compound	space group	functional	hyperbolic window width [eV]	mean ε2 over 800–2500 nm (interband only, no Drude term)
CaPt2Zn3	P6/mmm	r2SCAN	0.00	38